Simulation summary

HSE06 on r2SCAN+rVV10 geometries gives Sn-alloyed BaZrO3 perovskite with 4 Sn on the Zr sublattice per 8 formula units (single quasi-random supercell, zero stress) (remark: not checked against measurements) a ΔEf w.r.t. 0.5 BaZrO3 + 0.5 BaSnO3 (both perovskite) of -62.9 meV per formula unit.